Calculated properties

a shorted capacitor of polar (Pca21) Hf0.5Zr0.5O2 (001) between Mo(110) electrodes, 8 cation planes thick, ordered alloy, bcc Mo strained to fit the film, abrupt single-domain model, polarization counted from cubic fluorite by TASK on r²SCAN+rVV10 geometries (remark: not checked against measurements) => out-of-plane electric field in the film (negative if it opposes the polarization) -1.3 MV/cm
a shorted capacitor of polar (Pca21) Hf0.5Zr0.5O2 (001) between W(110) electrodes, 6 cation planes thick, ordered alloy, bcc W strained to fit the film, abrupt single-domain model, polarization counted from cubic fluorite by PBEsol on r²SCAN+rVV10 geometries (remark: not checked against measurements; the film is so thin that its interfaces distort its middle) => out-of-plane electric field in the film (negative if it opposes the polarization) 1.8 MV/cm
ferroelectric Pca2_1 Hf₀.₅Zr₀.₅O₂(111) film sandwiched between Ru(0001) electrodes under short-circuit conditions, 6 cation planes thick, ordered alloy, hcp Ru strained to fit the film, abrupt single-domain model, polarization counted from cubic fluorite, with 1/4 O removed for each outermost cation at its top interface, polarized away from the top interface by RPBE on r²SCAN+rVV10 geometries (remark: not checked against measurements) => out-of-plane electric field in the film (negative if it opposes the polarization) 2.3 MV/cm